First-principles data

At the LDA level, monoclinic (P21/c) ZrO2 with Ce on 12.5% of the cation sites (clamped to the polar phase's (111) plane at +2% biaxial strain, in its own lowest orientation, one quasi-random Zr28Ce4O64 cell) (remark: not checked against measurements) shows an εr^S (static, mean) of 23.0, a static κ normal to the film at fixed strain, with the long axis about 55° and the 2-fold axis about 55° off the film normal and the normal in the obtuse angle of 23.6, an average high-frequency dielectric constant ε∞ of 5.78, a smallest principal static relative permittivity, strain-clamped of 20.5, a middle principal static relative permittivity at fixed strain of 23.4 and a maximum principal value of the clamped static dielectric tensor (constant strain) of 25.0. According to rev-vdW-DF2, the band of the rock of SiH3 bonded to Si (mixed with the motion of the slab's own bonds; 2 modes per cell) at the reacting site after the step SiH4(g) → SiH3* + H* (at two bonded surface atoms (bare Si and bare Si)) on otherwise H-terminated Si(110) (computational cell 1.3 nm² in area) (remark: not checked against measurements; the product may have lower forms) has an absolute IR intensity A per cell (E-field perpendicular to the surface) of 1.1 km/mol. According to r2SCAN, Si-doped m-HfO2 (P21/c), 3.12 cat% Si (no applied stress, one SQS realization with cell contents Hf31SiO64) has an εr^S (static, mean) of 17.4, a smallest principal static relative permittivity, strain-clamped of 14.6, a middle principal static relative permittivity at fixed strain of 17.8 and a maximum principal value of the clamped static dielectric tensor (constant strain) of 19.9. According to HSE06 on r²SCAN+rVV10 geometries, a free-standing (101) slab of tetragonal (P42/nmc) HfO2 with 3 cation layers (pristine surface, indexed using lattice parameters 3.6, 3.6 and 5.2 Å) (remark: not checked against measurements; the k-mesh can miss a band edge) has a bulk-referenced electron affinity (average of the two surfaces) of 2.12 eV. According to r²SCAN+rVV10, (2,4-dimethylpentadienyl)(ethylcyclopentadienyl)ruthenium adsorbed on a full inhibitor layer of acetylacetone (enol) (bound by Hacac → C5H7O2* + ½ H2; 2.5 per nm²), less one molecule per cell, on bare Ru(0001) (1.57 nm² cell) has a shortest hydrogen–ruthenium distance, from the molecule to the surface of 2.50 Å, a z(Ru, precursor) − z(top heavy atom, undisturbed layer) of 2.5 Å and a q_Bader of the adsorbed molecule of -0.02 e. At the B2GP-PLYP-D3(BJ)//ωB97X-D3(BJ) level, the dissociative (e,2e) reaction of gas-phase CuCl(PH3) leading to neutral Cu(PH3) and the Cl⁺ ion (remark: not checked against measurements) shows a thermochemical threshold at 0 K of 17.91 eV. According to r2SCAN, tetragonal (P42/nmc) Hf0.5Zr0.5O2 with La on 12.5% of the cation sites, Si on 6.25% of the cation sites and compensating vacancies on 3.12% of the O sites (stress-free, one quasi-random Hf13Zr13La4Si2O62 cell) (remark: not checked against measurements; the tetragonal cell is distorted, and is tetragonal only on average) has an average high-frequency dielectric constant ε∞ of 4.65. At the RPBE level, Re on Ir's site in fcc Ir [Fm-3m] (remark: the same calculation in PBEsol missed its lab check) shows a one third of the trace of the isotropic elastic dipole tensor, Tr(P)/3 (positive if the defect expands the lattice) of 0.5 eV. At the LC-ωPBE-D3(BJ)/SMD//B3LYP-D4 level, the aqueous cleavage of the In-N bond of InCl2(H2O)-NH2 (a cluster model of InN) by HBr (3 further explicit waters, etchant at 1 mol/L, its parts already together, a path on which the metal first binds the new group) (remark: this method missed its lab check; the metal has fewer neighbors than in many solids, so may react far more easily than its film; the metal may hold too few waters; ωB97M-V's barriers on metals are below measured ones) shows an activation free energy at 25 °C (largest rise from the reactants or any earlier minimum) of 52.3 kJ mol⁻¹ and a lg(k/s⁻¹) per bond from Eyring theory at 25 °C and c(preassociated etchant) = 1 mol/L of 3.6. According to rev-vdW-DF2, the reaction Al(C2H5)Br2* → AlBr2* + C2H5* on Al/Sc-terminated Al3Sc(111) (remark: this method missed its lab check) has a barrier height from the adsorbed reactant to the transition state of 0.98 eV and an apparent activation energy relative to the gas-phase reactant of -1.07 eV. At the LAK on r²SCAN geometries level, InGaZnO4 (R3m) with W on 25% of the In sites (3.1×10²¹ cm⁻³) (crystal with Ga and Zn in separate layers, periodic array of neutral dopants, at the undoped r2SCAN lattice, no spin-orbit coupling) (remark: not checked against measurements; dopant states pin the Fermi level, so the carrier count is an estimate) shows a Fermi energy measured from the bottom of the conduction band of 0.691 eV. According to r2SCAN, Cl at the coincidence interface of Mo(001) with TiN(001) (one solute atom per 0.79 nm², matched at 8:9 surface cells, rotated by 45°, TiN strained by -0.7% and -0.7%) (remark: not checked against measurements; an idealized interface, with no sites tried inside the TiN) has a free-surface segregation energy of a solute from a substitutional site in bulk Mo to the TiN fracture surface (negative if bound) of -5.96 eV.